compound; symmetry; system; functional; remark; result
Rb4Mg3H10; Cmce; (010) facet, RbH-terminated, with Mg beneath, from the bulk band edges; HSE; -; E_vac − E_CBM -0.37 eV
Mg2Ti3O8; P63mc; chlorine substitutional on oxygen (ClO), 6c position, (x, y, z) = (0.16, 0.84, 0.27); r2SCAN with HSE06 band edges; further charges may be stable; "number of unpaired electrons (q = +1) 0.00; number of unpaired electrons (q = 0) 1"
Sb4Te3; R-3m; Sb and Te on each other's sites, charge: 0; r2SCAN+rVV10; -; E_f (close antisite pair) 0.26 eV
stannous oxide (SnO); P4/nmm; interstitial bromine (Br_i) diffusion, tetragonal, q = -1; r²SCAN; The lowest form's or the saddle's largest moves, in the smaller cell and then in HSE06, add up to over 0.8 Å, so HSE06's value is less sure; "migration energy in the (0 0 1) plane 0.22 eV; upper bound on the 3D migration barrier 1.39 eV"